{"compound": "NiO₂₂Sr₂V₁₁", "space_group": "Pm, No. 6", "method": "r²SCAN+U", "conduction-band effective mass [mₑ]": 7.50}
{"compound": "Pt₂Si", "space_group": "P6̄2m, No. 189", "method": "r²SCAN", "R(450 nm) [%]": 55, "R(550 nm) [%]": 59, "R(633 nm) [%]": 55, "R(650 nm) [%]": 54}
{"compound": "Ag₃S₄Sb", "space_group": "I4̄2m, No. 121", "method": "r²SCAN", "B/G ratio": 4.58, "longitudinal speed of sound [km/s]": 3.76, "transverse acoustic velocity [km/s]": 1.55, "average acoustic velocity [km/s]": 1.75, "Debye temperature [K]": 180, "minimum lattice thermal conductivity κ_min [W m-1 K-1]": 0.46}
{"compound": "CS₂Y₃", "space_group": "C2/m, No. 12", "method": "r²SCAN", "4d-projected electron count per Y site in the occupied bands": 2.0, "2p-projected electron count per C site in the occupied bands": 3.4, "barycentre of the filled part of the C 2p band referenced to the Fermi energy [eV]": -2.30, "3p-projected electron count per S site in the occupied bands": 4.7, "barycentre of the filled part of the S 3p band referenced to the Fermi energy [eV]": -5.04}
{"compound": "Cs4CdZnPb2", "space_group": "C2/m", "method": "r²SCAN shifted to the HSE06 gap", "n(0)": 3.35, "clamped-ion dielectric permittivity ε(∞)": 11.2, "real part of the complex refractive index at 589 nm": 3.29, "zero-frequency electronic birefringence Δn(0)": 0.753, "birefringence value (Δn) at λ = 589 nm": 1.418, "E_onset (direct absorption, α = 1/μm) [eV]": 0.94}
{"compound": "GeLa₂Pt₆", "space_group": "C2/m, No. 12", "method": "r²SCAN", "CIELAB lightness": 78, "CIELAB red-green coordinate a*": 2, "yellowness (b*)": 5, "C* value in CIELAB color space": 5}
{"compound": "O₇Rb₂Se₃", "space_group": "P1̄, No. 2", "method": "r²SCAN", "mean Rb Bader volume [Å³]": 27.0, "mean Se Bader volume [Å³]": 16.5, "mean O Bader volume [Å³]": 17.6}
{"compound": "CuNiPdSn", "space_group": "F4̄3m, No. 216", "method": "r²SCAN", "5s-projected electron count per Sn site in the occupied bands": 1.4, "barycentre of the filled part of the Sn 5s band referenced to the Fermi energy [eV]": -8.60, "5p-projected electron count per Sn site in the occupied bands": 3.0, "barycentre of the filled part of the Sn 5p band referenced to the Fermi energy [eV]": -4.19}
{"compound": "SrIrAl4", "space_group": "Pmma", "method": "r²SCAN", "real part of the relative permittivity at 633 nm": 11, "ε″(633 nm)": 22}
{"compound": "Bi₃O₂S₃", "space_group": "I4/mmm, No. 139", "method": "r²SCAN+rVV10 shifted to the HSE06 gap", "n(0)": 3.35, "clamped-ion dielectric permittivity ε(∞)": 11.2, "real part of the complex refractive index at 589 nm": 4.11, "zero-frequency electronic birefringence Δn(0)": 0.614, "birefringence value (Δn) at λ = 589 nm": 1.113, "E_onset (direct absorption, α = 1/μm) [eV]": 1.39}
{"compound": "BaMg30CrO32", "space_group": "P4/mmm", "method": "r²SCAN+U", "formation energy per atom [eV/atom]": -2.91}
{"compound": "P₃S₂SbY₆", "space_group": "C2/m, No. 12", "system": "121Sb Mössbauer spectroscopy", "method": "r²SCAN", "Sb Mössbauer isomer shift with respect to InSb [mm/s]": 1.49, "eQV_zz(Sb) [mm/s]": -0.82, "Vzz(Sb) [×10²¹ V/m²]": 1.87, "quadrupole asymmetry parameter for antimony": 0.39}
{"compound": "Cu₇Pd₅", "space_group": "C2/m, No. 12", "method": "r²SCAN", "imaginary part of the interband dielectric function at 3 eV": 10, "imaginary part of the interband dielectric function at 5 eV": 6.0}
{"compound": "Cu₃ScSi₂", "space_group": "Immm, No. 71", "method": "r²SCAN", "R(450 nm) [%]": 55, "R(550 nm) [%]": 51, "R(633 nm) [%]": 54, "R(650 nm) [%]": 54}
{"compound": "MgCoMnF6", "space_group": "P-31c", "method": "r²SCAN+U", "slope of Eg versus pressure [meV/GPa]": -46.8, "calculated dE_g/d ln V [eV]": 4.36, "calculated direct-gap volume deformation potential aV [eV]": 4.34, "d ln M/d ln V": 0.05, "bulk modulus −V(∂P/∂V) [GPa]": 93.1}
{"compound": "alpha-Na₂NpO₄", "method": "r²SCAN+U", "highest spin moment in any atom-centred sphere [Bohr magnetons]": 0.92, "ΔE (lowest non-altermagnetic order minus lowest altermagnetic order) [meV per magnetic atom]": -5.2}
{"compound": "Ba2Au2In", "space_group": "Cmmm", "method": "r²SCAN", "volume-specific absorption cross-section σ_abs/V of a small sphere in H₂O (400–700 nm) [μm²/μm³]": 25, "volume-specific absorption cross-section σ_abs/V of a small sphere in H₂O (700–1350 nm) [μm²/μm³]": 10}
{"compound": "LaRu2SiP", "space_group": "I4mm", "method": "r²SCAN", "elastic modulus c11 [GPa]": 298, "elastic modulus c12 [GPa]": 117, "elastic modulus c13 [GPa]": 73.2, "elastic modulus c33 [GPa]": 131, "elastic modulus c44 [GPa]": 91.1, "elastic modulus c66 [GPa]": 137}
{"compound": "AlNi₁₄Ti", "space_group": "P4/mmm, No. 123", "method": "r²SCAN", "maximum ρλ over the transport axes [×10⁻¹⁶ Ω m²]": 15.7, "transport spin polarisation [%]": 47}
{"compound": "AgCrMnS₄", "space_group": "Imma, No. 74", "method": "r²SCAN", "PDOS(EF) of silver 4d orbitals per eV per atom of Ag": 0.097, "PDOS(EF) of manganese 3d orbitals per eV per atom of Mn": 0.11, "PDOS(EF) of chromium 3d orbitals per eV per atom of Cr": 0.038, "PDOS(EF) of sulfur 3p orbitals per eV per atom of S": 0.15}
{"compound": "BaGeSi", "space_group": "P6̄m2, No. 187", "method": "HSE06", "calculated band gap [eV]": 0.00}
{"compound": "Bi₂Hf₆Nb", "space_group": "P6̄2m, No. 189", "method": "r²SCAN", "V/N [Å3/atom]": 22.6}
{"compound": "CaV3O(PO4)3", "space_group": "P21", "method": "r²SCAN+U", "average partial charge on calcium by Bader partitioning [e]": 1.69, "average partial charge on vanadium by Bader partitioning [e]": 2.03, "average partial charge on phosphorus by Bader partitioning [e]": 3.89, "average partial charge on oxygen by Bader partitioning [e]": -1.49}
{"compound": "NiO₆Pd₂Rb₂", "space_group": "C2/m, No. 12", "method": "r²SCAN+U", "highest spin moment in any atom-centred sphere [Bohr magnetons]": 1.69}